First-principles data

According to DD-PBE0 on HSE06 geometries, a substitutional Mg impurity at the Al site neighboring a substitutional Ca impurity at the Al site in wurtzite AlN (charge 0, spin 1, about Cs symmetry, nucleus: Al with 4 N at 1.87 to 1.88 Å, 4.86 Å from the atom with the most spin, mean of 2 alike) (remark: the ground state is unsure) has an e²qQ/h of ²⁷Al of 4.28 MHz and a local spin population from Voronoi analysis of -0.002 electrons.